According to HSE, Hf on Al's site next to Li on Al's site in wurtzite AlN (P63mc) (charge +1, spin 1, about Cs symmetry, nucleus: Al with 4 N at 1.87 to 1.91 Å, 1.91 Å from the atom with the most spin, mean of 2 alike) (remark: the isotropic part lacks core polarization) has an isotropic ²⁷Al hyperfine coupling a of -12.2 MHz and an axial ²⁷Al hyperfine coupling b (A∥ = a + 2b) of 0.77 MHz.